DFT results

1. Fr2MnI5Cl (I4mm, No. 107): HSE maximum local spin moment 3.920 μB, excess enthalpy over a mechanical mixture of Fm-3m Fr2MnCl6 and Fm-3m Fr2MnI6 5.522 meV per atom